Simulation summary

According to DFT (PBEsol), the (11-20) surface of AlBN2 [P3m1] (8.6 Å film) has an ionization potential (IP) of 5.17 eV.
At the SCAN level, a (110)-oriented KCl surface (13.5 Å slab) shows an ionization potential (IP) of 6.12 eV. When KCl (Fm-3m) is measured, the ionisation energy is 8.72 eV (photoelectric threshold).
At the DFT-LDA level, the (11-20) surface of Ge2SiC [P3m1] (3.5 Å film) shows an ionization potential (IP) of 4.84 eV.
According to DFT-LDA, a two-dimensional structure of alpha-SnS [Pnma] (3 layers thick) has an ionization potential (IP) of 4.83 eV. In the lab, SnS (Pnma) shows an ionisation energy of 4.71 eV (single crystal, 300 K, XPS).
According to r2SCAN meta-GGA, a two-dimensional structure of Bi2Te2Se [R3m] (1 monolayer) (remark: doubtful) has an ionization potential (IP) of 5.55 eV.
At the DFT (PBE) level, a (110)-oriented InP surface (12.6 Å slab) shows an ionization potential (IP) of 5.19 eV. Experimentally, it has an ionisation energy of 5.68 eV (single crystal, (110) face, photoelectric threshold).
According to r²SCAN+rVV10, a sheet of SnPtS4 [P2/m] (2 layers) has an ionization potential (IP) of 6.38 eV.
According to DFT (PBE), a two-dimensional structure of BiSnSbTe4 has an ionization potential (IP) of 5.05 eV.
According to DFT (PBEsol), a (11-20)-oriented ordered HgSe0.4Te0.6 surface [R3m] (6.8 Å slab) has an ionization potential (IP) of 5.04 eV.
At the revPBE+D3(BJ) level, a two-dimensional structure of InS [P6_3/mmc] (3 layers thick) shows an ionization potential (IP) of 5.92 eV.
At the MS2 level, a (11-20)-oriented Ga2CaAs2 surface [R-3m] (4.0 Å slab) shows an ionization potential (IP) of 4.21 eV.
At the r2SCAN meta-GGA level, a (001)-oriented rock-salt AlN surface (14.2 Å slab) shows an ionization potential (IP) of 4.89 eV. In the lab, AlN (P63mc) shows an ionisation energy of 9.5 eV (air-exposed epitaxial film, unchanged after sputter and anneal, synchrotron ARUPS).